Calculated properties

MnRu3Si4 (space group R3) by r2SCAN meta-GGA -> compression modulus 207 GPa
K14LaTcSi4O20 (space group I-4) by r2SCAN meta-GGA -> crystal density 2.97 g cm⁻³, energy relative to the most stable decomposition products 61 meV atom⁻¹, cohesive energy 4.73 eV/atom
Ni3Cu (space group P63/mmc) by r2SCAN meta-GGA -> G-modulus 82 GPa, Young's modulus E 217 GPa
ZnSn2Sb2 (space group I41/amd) by r2SCAN+rVV10 -> crystal density 5.69 g cm⁻³, energy relative to the most stable decomposition products 13 meV atom⁻¹, cohesive energy 2.89 eV/atom, DOS at the Fermi level 0.03 per eV per atom
Y3RuSb6 (space group P1) by r2SCAN+rVV10 (remark: the magnetic order is undecided) -> largest local moment 0.24 μB, saturation magnetization 0.00 T, absolute spin polarisation at the Fermi level 0.00 %, FM stabilisation energy against the most favourable competing order 1 meV per magnetic atom
Mo2MnRu3Al2 (space group Pn-3m) by r2SCAN meta-GGA -> largest local moment 3.19 μB, saturation magnetization 0.00 T, absolute spin polarisation at the Fermi level 0.00 %, FM stabilisation energy against the most favourable competing order -46 meV per magnetic atom
LiZnBeAlO4 (space group I-4) by r2SCAN+rVV10 -> net spin moment 0.00 μB/atom
Cr2TeSe (space group P-6m2), (10-11) slab by r2SCAN meta-GGA -> surface formation energy 0.51 J/m^2
RhVS4 (space group P-3m1) by r2SCAN+rVV10 -> atomic volume 20.0 Å³ per atom
Fe3RhO6 (space group Ia-3) by r2SCAN+U -> crystal density 5.78 g cm⁻³, energy relative to the most stable decomposition products 18 meV atom⁻¹
Mn13O16(PO4)2 (space group F222) by r2SCAN+U -> largest local moment 4.37 μB, saturation magnetization 1.48 T, FM stabilisation energy against the most favourable competing order 4 meV per magnetic atom
TaAsTe (space group Immm) by r2SCAN meta-GGA -> G-modulus 59 GPa, Young's modulus E 150 GPa